Computed values

- InCu4Ca in F-43m, no. 216, neutral N interstitial, relative to the pure elements, supercell of 24 atoms: DFT-LDA (remark: doubtful: it includes the strain energy of another functional's geometry) ΔEf 0.24 eV
- Ni3Mg2B in R-3m, no. 166, neutral missing Mg atom, relative to the pure elements, supercell of 24 atoms: HSE06 hybrid DFT (remark: doubtful: it includes the strain energy of another functional's geometry) ΔEf 1.58 eV
- Cs2PSe5 in P-1, no. 2, neutral missing Cs atom (8-fold site), relative to the pure elements, supercell of 32 atoms: HSE06 hybrid DFT (remark: doubtful: it includes the strain energy of another functional's geometry) ΔEf 3.96 eV
- GaInPSb in I2_12_12_1, no. 24, neutral Ga on the Sb site, relative to the pure elements, supercell of 32 atoms: HSE06 hybrid DFT (remark: doubtful: it includes the strain energy of another functional's geometry) ΔEf 1.91 eV
- WNb3 in R-3m, no. 166, neutral W on the Nb site, 32-atom cell, Nb-rich growth conditions: PET-MAD-S 1.6 (machine-learned potential) ΔEf -0.01 eV
- RhCu in P4/nmm, neutral Cu-on-Rh antisite, 32-atom cell, Rh-rich: mBEEF (remark: doubtful: it includes the strain energy of another functional's geometry) ΔEf 0.11 eV
- Al4NP2As in Pmm2, no. 25, neutral missing P atom (site 1 of 2), relative to the pure elements, supercell of 32 atoms: r2SCAN meta-GGA ΔEf 4.06 eV
- Cu2TeBr6 in R-3, neutral Cu vacancy, 36-atom cell, from the pure elements: r2SCAN+D3(BJ) ΔEf 0.32 eV
- Cr4TiHf in F-43m, no. 216, neutral Hf on the Cr site, relative to the pure elements, supercell of 24 atoms: SevenNet-l3i5 (machine-learned potential) ΔEf 1.79 eV
- PtRhScMg in F-43m, no. 216, neutral Sc on the Rh site, relative to the pure elements, supercell of 32 atoms: PET-OMat-S (machine-learned potential) ΔEf 1.76 eV
- Ca3Cu2Mn2As4 in P-3m1, neutral Cu vacancy, 33-atom cell, from the pure elements: DFT (PBEsol) ΔEf 0.31 eV
- Mo2WNb in P4/mmm, no. 123, neutral H interstitial, relative to the pure elements, supercell of 32 atoms: r2SCAN meta-GGA ΔEf 0.30 eV
- AlGa2InSb4 in P-4m2, no. 115, neutral Al on the Sb site (next to 2 Ga and 2 In), relative to the pure elements, supercell of 32 atoms: r2SCAN+rVV10 ΔEf 1.66 eV
- AlScGe in P4/nmm, no. 129, neutral Al on the Ge site, relative to the pure elements, supercell of 24 atoms: HSE06 hybrid DFT (remark: doubtful: it includes the strain energy of another functional's geometry) ΔEf 0.49 eV
- Al2Co3Ir2Ti in P-4m2, no. 115, neutral missing Co atom (14-fold site), relative to the pure elements, supercell of 32 atoms: r2SCAN+rVV10 (remark: doubtful: it includes the strain energy of another functional's geometry) ΔEf 1.06 eV
- Co2LaBP in I4mm, no. 107, neutral missing Co atom, relative to the pure elements, supercell of 25 atoms: r2SCAN+rVV10 ΔEf 1.98 eV
- Pt9MnSc2 in P4/mmm, no. 123, neutral H interstitial, relative to the pure elements, supercell of 24 atoms: MS1 (remark: doubtful: it includes the strain energy of another functional's geometry) ΔEf 0.49 eV
- WTa2Zr2C5 in C2/m, no. 12, neutral H interstitial, relative to the pure elements, supercell of 30 atoms: MACE-MPA-0 (machine-learned potential) ΔEf 1.11 eV
- Ag2Pd6Ge in P-62m, no. 189, neutral missing Ag atom, relative to the pure elements, supercell of 27 atoms: r2SCAN meta-GGA ΔEf 1.35 eV
- Ga3InN2As2 in Pm, no. 6, neutral In on the As site (next to 3 Ga and 1 In), relative to the pure elements, supercell of 32 atoms: DFT-LDA (remark: doubtful: it includes the strain energy of another functional's geometry) ΔEf 1.81 eV
- Ti6PdSb2 in P31m, neutral Sb vacancy, 27-atom cell, from the pure elements: r2SCAN meta-GGA ΔEf 4.16 eV
- In4Al3As6Sb in Cm, neutral As vacancy (site 2 of 6), 42-atom cell, from the pure elements: DFT (PBEsol) ΔEf 2.41 eV
- La2PTe in R3m, no. 160, neutral interstitial Te, relative to the pure elements, supercell of 28 atoms: DFT (PBEsol) ΔEf 1.00 eV
- Pt3Ti2Zr3 in P6_3/mcm, no. 193, neutral missing Pt atom, relative to the pure elements, supercell of 32 atoms: r2SCAN meta-GGA ΔEf 4.45 eV
- Fe9NbTa2 in R-3m, no. 166, neutral missing Ta atom, relative to the pure elements, supercell of 36 atoms: r2SCAN meta-GGA ΔEf 3.36 eV
- MnK6Te4 in P6_3mc, no. 186, neutral Mn on the Te site (7-fold site), relative to the pure elements, supercell of 44 atoms: PET-OMat-S (machine-learned potential) ΔEf 5.41 eV
- GaPtRh6 in C2/m, no. 12, neutral Ga on the Rh site (next to 2 Ga, 2 Pt and 8 Rh), relative to the pure elements, supercell of 32 atoms: DFT (PBEsol) ΔEf -1.03 eV
- Bi4Y5Se in I4/m, no. 87, neutral missing Y atom (next to 4 Bi and 2 Se), relative to the pure elements, supercell of 30 atoms: MACE-MPA-0 (machine-learned potential) ΔEf 2.32 eV
- U2N2Te in P-3m1, neutral U vacancy, 30-atom cell, from the pure elements: MACE-MPA-0 (machine-learned potential) ΔEf 3.12 eV
- La2Pd2Au3 in C2/m, neutral B interstitial, 28-atom cell, from the pure elements: HSE06 hybrid DFT (remark: doubtful: it includes the strain energy of another functional's geometry) ΔEf 1.70 eV
- BaSi2 in P4332, neutral K interstitial, 24-atom cell, Si-rich: PET-OMat-S (machine-learned potential) ΔEf 4.13 eV
- Cu4Ga3AlSe8 in P1, neutral Se vacancy (site 7 of 8), 32-atom cell, from the pure elements: DFT-LDA (remark: doubtful: it includes the strain energy of another functional's geometry) ΔEf 3.11 eV